DFT results

PBEsol gives CrS (space group P63/mmc, #194) ((0001) biaxial strain, ε = +1.2%) a strain normal to the (0001) plane of -0.901 %.